Calculated properties

According to MACE-MPA-0 (machine-learned potential), Fe (space group Fm-3m) has a bulk modulus B of 64 GPa. Measurements on Fe (α, bcc, Im-3m) find a bulk modulus of 173 GPa (single crystal, 298 K, derived from measured single-crystal elastic constants).
At the DFT-PBE level, B1 TaC shows a bulk modulus B of 327 GPa. As measured, it has a bulk modulus of 330 GPa (298 K, isothermal).
According to DFT-PBEsol, L12 NbRh₃ has a bulk modulus B of 283 GPa.
According to MACE-MPA-0 (machine-learned potential), trigonal B₅AlN₅P (space group No. 156) has a bulk modulus B of 277 GPa.
According to PET-OMat-S (machine-learned potential), monoclinic Ti₃CoSi₄ (space group No. 6) has a bulk modulus B of 149 GPa.
According to PET-OMat-S (machine-learned potential), hexagonal Hf₆WGa₂ (space group No. 189) has a bulk modulus B of 114 GPa.
At the PET-MAD-S 1.6 (machine-learned potential) level, Al2NP (space group P-4m2) shows a bulk modulus B of 134 GPa.
At the DFT-PBEsol level, rhombohedral HgZnSSe (space group No. 160) shows a bulk modulus B of 60 GPa.